Computed values

With r2SCAN with HSE06 band edges, we obtain for an AgZn/gallium nitride (0001) stack (remark: this method failed its lab check) an n-type SBH of 1.06 eV and a p-type SBH of 2.09 eV.